Computed values

Crystal  Case  Theory  Remark  Base-10 logarithm of the per-site net rate in s⁻¹ at 150 °C, assuming no competing reactions  Base-10 logarithm of the per-site net rate in s⁻¹ at 250 °C, assuming no competing reactions  Base-10 logarithm of the per-site net rate in s⁻¹ at 350 °C, assuming no competing reactions
a-SiO2 with a surface OH coverage of 4.1 per nm²  reaction [C2H3O2]* + Mo(NMe2)4 → NMe2* + [C2H3O2]Mo(NMe2)3 (Mo(NMe2)4 = tetrakis(dimethylamido)molybdenum) at a full inhibitor layer of acetic acid (bound by AcOH + OH* → C2H3O2* + H2O; 3.4 per nm²), less one molecule per cell,, 1.45 nm² cell, gas at 10 Pa  transition-state theory on rev-vdW-DF2//r²SCAN+rVV10  not checked against measurements; from a constrained structure, not a true saddle; one patch of a glass that a learned potential made; the slab has a lower form; with estimated vibrations  -8.6  -7.9  -7.4